Simulation summary

Within DD-PBE0 on HSE06 geometries, In on Ga's site next to a vacancy of Ga in wurtzite GaN [P63mc] (charge -2, spin 1/2, about Cs symmetry, nucleus: Ga with 4 N at 1.90 to 1.97 Å, 1.9 Å from the atom with the most spin, mean of 2 alike) is found to have an e²qQ/h for ⁶⁹Ga of 16.6 MHz and a Voronoi atomic spin population ρ of -0.004 electrons.

Within PBEsol on HSE06 geometries, a complex of a Ca-for-Ga substitution and an In-for-Ga substitution (Ca_Ga–In_Ga) in beta-Ga₂O₃ (charge 0, spin 1/2, on the Ga site with 6 O at a mean 2.00 Å and the Ga site with 6 O at a mean 2.00 Å, about C1 symmetry, nucleus: Ga with 6 O at 1.94 to 2.08 Å, 4.39 Å from the atom with the most spin) is found to have an e²qQ/h for ⁶⁹Ga of 11.2 MHz and a Voronoi atomic spin population ρ of 0.000 electrons.